When Ca incorporated on the Si sublattice (Ca_Si) in 4H-CSi (space group P6_3mc) (polytype 4H, cubic (k) Si site, charge state -2, N_def = 1E20 cm^-3, direction-averaged, carrier scattering of phonons omitted) is calculated with HSE06 (partly with r²SCAN force constants) + T-matrix and Boltzmann transport (remark: the same calculation in r2SCAN missed its lab check on dopants that give free carriers; the defect's scattering is probably a little low; from a small supercell, whose images affect the defect strongly), the lattice thermal conductivity (LTC) at T = 200 K is 313 W/mK, the lattice thermal conductivity (LTC) at T = 400 K is 142 W/mK and the lattice thermal conductivity (LTC) at T = 600 K is 97.2 W/mK.